Computed values

bare Ru(0001) as against amorphous HfO2 with 6.7 × 10¹⁴ OH/cm², initial uptake of HfI4 after the inhibitor acetylacetone (enol) (100 Pa; a layer with a one-molecule gap in each cell wherever it stays), precursor at 10 Pa by transition-state theory on optB88-vdW//r2SCAN+rVV10 (no better than guessing on published processes) (remark: r2SCAN+rVV10 missed its lab check on sticking probabilities; first steps on ideal surfaces, not a film's selectivity; one patch of a glass that a learned potential made; this approach missed its lab check on selectivity; uptake on HfO2 is rough; uptake on Ru(0001) may be too high) => log10 of the uptake rate on Ru(0001) over that on HfO2 (250 °C) 3.6, log10 of the uptake rate on Ru(0001) over that on HfO2 (350 °C) 3.9